First-principles data

1. Ba2ZnSe3 (Pnma): DFT-HSE06 lattice constant a 9.204 Å, lattice constant b 4.423 Å, lattice constant c 17.74 Å
2. Li2OsCl6 (R-3), Ta_Os, 1 in every 4 substituted: r2SCAN+D3(BJ) lattice constant a 6.194 Å, lattice constant c 17.14 Å, mean distance from the doped site to its 6 nearest neighbours 2.361 Å, change in volume per atom 1.233 %